{"formula": "RbBiSiS₄", "sg": "P2₁/c", "case": "holes", "xc": "r2SCAN+SOC", "Seebeck coefficient at 600 K (doping 1e+18 per cm³) [μV/K]": 753, "Seebeck coefficient at 600 K (doping 1e+19 per cm³) [μV/K]": 554, "Seebeck coefficient at 600 K (doping 1e+20 per cm³) [μV/K]": 357, "Seebeck coefficient at 600 K (doping 1e+21 per cm³) [μV/K]": 166}
{"formula": "Li₄Ca₂MgSi₂N₆", "sg": "C2/m", "case": "electrons", "xc": "r2SCAN+SOC", "Seebeck coefficient at 600 K (doping 1e+18 per cm³) [μV/K]": -624, "Seebeck coefficient at 600 K (doping 1e+19 per cm³) [μV/K]": -427, "Seebeck coefficient at 600 K (doping 1e+20 per cm³) [μV/K]": -242, "Seebeck coefficient at 600 K (doping 1e+21 per cm³) [μV/K]": -119}
{"formula": "ilmenite lithium metaniobate", "case": "holes", "xc": "HSE06+SOC", "Seebeck coefficient at 600 K (doping 1e+18 per cm³) [μV/K]": 822, "Seebeck coefficient at 600 K (doping 1e+19 per cm³) [μV/K]": 623, "Seebeck coefficient at 600 K (doping 1e+20 per cm³) [μV/K]": 425, "Seebeck coefficient at 600 K (doping 1e+21 per cm³) [μV/K]": 230}
{"formula": "Li₂(BF₄)F", "sg": "I4₁/amd", "case": "electrons", "xc": "r2SCAN+SOC", "Seebeck coefficient at 600 K (doping 1e+18 per cm³) [μV/K]": -539, "Seebeck coefficient at 600 K (doping 1e+19 per cm³) [μV/K]": -343, "Seebeck coefficient at 600 K (doping 1e+20 per cm³) [μV/K]": -159, "Seebeck coefficient at 600 K (doping 1e+21 per cm³) [μV/K]": -44}
{"formula": "InSbTe₃", "sg": "P2₁/m", "case": "electrons", "xc": "r2SCAN+SOC", "remark": "The undoped crystal's own electrons and holes change the coefficient by 10 μV/K or more up to 10²⁰ per cm³ at 300 K, up to 10²⁰ at 600 K and up to 10²⁰ at 900 K, and the second set's often at heavier doping and lower temperature too. Those values hang on the overlap, and on giving electrons and holes the same relaxation time. r2SCAN can close a real gap. HSE06 gives these bands no gap", "Seebeck coefficient at 600 K (doping 1e+18 per cm³) [μV/K]": -29, "Seebeck coefficient at 600 K (doping 1e+19 per cm³) [μV/K]": -33, "Seebeck coefficient at 600 K (doping 1e+20 per cm³) [μV/K]": -66, "Seebeck coefficient at 600 K (doping 1e+21 per cm³) [μV/K]": -56}
{"formula": "CaZn2P2", "sg": "P-3m1", "case": "holes", "xc": "HSE06+SOC", "Seebeck coefficient at 600 K (doping 1e+18 per cm³) [μV/K]": 558, "Seebeck coefficient at 600 K (doping 1e+19 per cm³) [μV/K]": 362, "Seebeck coefficient at 600 K (doping 1e+20 per cm³) [μV/K]": 186, "Seebeck coefficient at 600 K (doping 1e+21 per cm³) [μV/K]": 61}
{"formula": "geikielite (MgTiO3)", "sg": "R-3", "case": "electrons", "xc": "r2SCAN+SOC", "remark": "The electrons are so heavy that they may hop rather than move in bands, which the calculation assumes", "Seebeck coefficient at 600 K (doping 1e+18 per cm³) [μV/K]": -876, "Seebeck coefficient at 600 K (doping 1e+19 per cm³) [μV/K]": -678, "Seebeck coefficient at 600 K (doping 1e+20 per cm³) [μV/K]": -480, "Seebeck coefficient at 600 K (doping 1e+21 per cm³) [μV/K]": -281}
{"formula": "quartz-type gallium(III) arsenate", "case": "electrons", "xc": "HSE06+SOC", "Seebeck coefficient at 600 K (doping 1e+18 per cm³) [μV/K]": -474, "Seebeck coefficient at 600 K (doping 1e+19 per cm³) [μV/K]": -279, "Seebeck coefficient at 600 K (doping 1e+20 per cm³) [μV/K]": -112}